Computed values

Compound, System, Theory, Remark, Reaction energy with each species adsorbed separately [eV]
reaction Sc(acac)2* → Sc(acac)* + acac* on Sc/Si-terminated ScSi(010) (axes c < a < b), acac: acetylacetonate, rev-vdW-DF2, this method puts whole depositions too far uphill; the program warned about an electronic state, 1.85